DFT results

Formula  Space group  Case  Method  Remark  Result  measured
wurtzite GaN  P63mc  interstitial N next to interstitial N, in its lowest form at each charge  r²SCAN  not checked against measurements  transition level above valence band (+1/0) 1.59 eV; pressure coefficient of the transition level's height above the valence band (+1/0) -3 meV/GPa; pressure coefficient of the transition level's depth below the conduction band (+1/0) 38 meV/GPa  -
4H-silicon carbide  -  carbon-site fluorine (FC), in its lowest form at each charge  HSE  its two charges lie on unlike sites or axes; not checked against measurements  transition level above valence band (+3/+1) 1.06 eV; pressure coefficient of the transition level's height above the valence band (+3/+1) -1 meV/GPa; pressure coefficient of the transition level's depth below the conduction band (+3/+1) 3 meV/GPa  -
N_S point defect in suspended monolayer 1T-HfS2  -  -  r2SCAN+rVV10 + SOC  a shallow level, mostly set by the cell's size; depends on the cell's size; such values missed their lab check  transition level above valence band (0/-1) 0.20 eV; transition level below conduction band (0/-1) 1.36 eV; transition level relative to the vacuum level (0/-1) -6.44 eV  -
2H-tungsten disulfide  P6_3/mmc  tungsten-site silver (AgW)  HSE  a less sure level; less sure for a partly filled d or f shell; a lower state may be missing  transition level above valence band (-1/-2) 1.22 eV; transition level below conduction band (-1/-2) 0.37 eV  -
orthorhombic tantalum(V) nitride  -  silicon interstitial (Si_i)  r2SCAN with HSE06 band edges  a lower state may be missing  transition level above valence band (+4/+2) 2.13 eV; transition level below conduction band (+4/+2) 0.14 eV  -
ferroelectric lithium niobate  -  titanium interstitial (Ti_i)  HSE  a lower state may be missing; less sure for a partly filled d or f shell; the host's gap is unsure; the guest may have taken a host atom's site; this method missed its lab check  transition level above valence band (+4/+3) 3.63 eV; transition level below conduction band (+4/+3) 1.60 eV; transition level above valence band (+3/+2) 4.31 eV; transition level below conduction band (+3/+2) 0.92 eV  -
ferroelectric orthorhombic hafnium oxide  -  hafnium-site lanthanum (LaHf)  r2SCAN with HSE06 band edges + a polaron self-interaction correction  less sure for a partly filled d or f shell; a charge may not be stable; the host's gap may be too narrow; this method missed its lab check  transition level above valence band (0/-1) 0.81 eV; transition level below conduction band (0/-1) 5.27 eV  -
beta-gallium oxide  C2/m  gallium vacancy (VGa), on the Ga site with 4 O neighbours at a mean 1.84 Å, net spin 3 μB at charge +2 and 2 μB at charge +1  HSE  the same atoms are lower as another defect; the spin is unsure  transition level above valence band (+2/+1) 0.37 eV; transition level below conduction band (+2/+1) 3.84 eV  -
substitutional Pd on the N site (Pd_N) in freestanding monolayer h-BN  -  -  r2SCAN+rVV10  such values missed their lab check  transition level above valence band (+1/0) 1.79 eV; transition level relative to the vacuum level (+1/0) -4.25 eV; transition level above valence band (0/-1) 4.48 eV; transition level relative to the vacuum level (0/-1) -1.57 eV  -
indium gallium zinc oxide (ZnInGaO4)  R3m  oxygen-site boron (BO), on the 3a site with 3 Ga neighbours at a mean 1.91 Å  HSE  a lower state may be missing; an unsure finite-size correction; the host's gap may be too narrow  transition level above valence band (+5/+3) 1.31 eV; transition level below conduction band (+5/+3) 1.72 eV  -
silicon (Si)  -  gallium–carbon defect pair (Ga_Si–C_i), net spin 0 μB at charge +1 and 1 μB at charge 0, in a metastable form at charge 0  DD-r2SCAN  it has rearranged away from the named sites  transition level above valence band (+1/0) 0.83 eV; transition level below conduction band (+1/0) 0.32 eV  -
alpha-silicon nitride  -  silicon-site vanadium, on the 6c site with 4 N neighbours at a mean 1.74 Å  DD-RSH-CAM  less sure for a partly filled d or f shell; this method missed its lab check  transition level above valence band (+1/0) 1.39 eV; transition level below conduction band (+1/0) 5.86 eV; transition level above valence band (0/-1) 2.88 eV; transition level below conduction band (0/-1) 4.37 eV  -
alpha-Al2O3  R-3c  As on Al's site  G0W0 from r2SCAN + r2SCAN relaxation energies  an unsure finite-size correction; the host's gap may be too narrow; not converged with the cell's size; not checked against measurements  transition level above valence band (-2/-4) 8.44 eV  -
HfZrO4  Cmmm  interstitial Cu  r2SCAN with HSE06 band edges  a lower state may be missing; less sure for a partly filled d or f shell; the host's gap may be too narrow  transition level above valence band (+3/+2) 0.85 eV; transition level below conduction band (+3/+2) 4.44 eV; transition level above valence band (+2/+1) 2.18 eV; transition level below conduction band (+2/+1) 3.12 eV  -
rhombohedral germanium telluride  -  chromium interstitial (Cr_i)  DD-RSH-CAM  a lower state may be missing; spin-orbit coupling matters here, and is left out; less sure for a partly filled d or f shell; a charge may not be stable; this method missed its lab check  transition level above valence band (+2/+1) 0.08 eV; transition level below conduction band (+2/+1) 0.47 eV  -
zinc-blende GaAs  F-43m  Ni on Ga's site  DD-RSH-CAM  spin-orbit coupling matters here, and is left out; may be too deep; less sure for a partly filled d or f shell; this method missed its lab check  transition level above valence band (0/-1) 0.32 eV; transition level below conduction band (0/-1) 1.25 eV  GaAs (F-43m): defect level above the valence band = 0.21 eV (for Ni, acceptor), defect level above the valence band = 0.2 eV (for Ni, acceptor)
monoclinic zirconia  -  zirconium-site iron (FeZr)  r2SCAN with HSE06 band edges  less sure for a partly filled d or f shell; a charge may not be stable; the host's gap may be too narrow; this method missed its lab check  transition level above valence band (+1/0) 1.16 eV; transition level below conduction band (+1/0) 4.05 eV; transition level above valence band (0/-1) 1.29 eV; transition level below conduction band (0/-1) 3.92 eV  -
alpha-quartz silica  -  nitrogen interstitial (N_i)  G0W0 from r2SCAN + r2SCAN relaxation energies  a lower state may be missing; the host's gap may be too narrow; a doubtful quasiparticle; not converged with the cell's size; not checked against measurements  transition level above valence band (+2/+1) 1.38 eV  -
ordered inverse spinel zinc orthostannate  P4_122  oxygen-site chlorine (ClO), on the 8d site with 3 Zn + 1 Sn neighbours at a mean 2.04 Å  HSE06 + a hydrogenic model with r2SCAN's band mass  the host's gap may be too narrow; this method missed its lab check  transition level above valence band (+1/0) 3.30 eV; transition level below conduction band (+1/0) 0.03 eV  -
anatase titanium dioxide  -  titanium-site cerium (CeTi)  DD-RSH-CAM  less sure for a partly filled d or f shell; the carriers may be the host's own; a charge may not be stable; not checked against measurements  transition level above valence band (+4/+3) 0.55 eV; transition level below conduction band (+4/+3) 4.11 eV; transition level above valence band (+3/+2) 1.29 eV; transition level below conduction band (+3/+2) 3.37 eV; transition level above valence band (+2/0) 1.60 eV; transition level below conduction band (+2/0) 3.06 eV  -
adatom of Se on the Se face on free-standing monolayer WSSe (Janus 2H)  -  -  rev-vdW-DF2  such values missed their lab check  transition level above valence band (0/-1) 1.82 eV; transition level below conduction band (0/-1) -0.07 eV; transition level relative to the vacuum level (0/-1) -3.82 eV  -
complex of two neighboring N_S defects, one in each S plane, in free-standing single-layer 2H-MoS2  -  -  r2SCAN+rVV10 + SOC  such values missed their lab check  transition level above valence band (0/-1) 1.43 eV; transition level below conduction band (0/-1) 0.29 eV; transition level relative to the vacuum level (0/-1) -4.69 eV; transition level above valence band (-1/-2) 1.87 eV; transition level below conduction band (-1/-2) -0.15 eV; transition level relative to the vacuum level (-1/-2) -4.25 eV  -
Ni adatom on a freestanding 2H-MoTe2 monolayer  -  -  dielectric-dependent range-separated hybrid r2SCAN  the same atoms are lower as another defect; such values missed their lab check  transition level above valence band (+1/0) 0.21 eV; transition level below conduction band (+1/0) 1.69 eV; transition level relative to the vacuum level (+1/0) -5.18 eV  -
aluminum nitride (AlN)  -  oxygen–oxygen defect pair (ON–ON), in its lowest form at each charge  r²SCAN  not checked against measurements  transition level above valence band (0/-2) 4.89 eV; pressure coefficient of the transition level's height above the valence band (0/-2) 15 meV/GPa; pressure coefficient of the transition level's depth below the conduction band (0/-2) 27 meV/GPa  -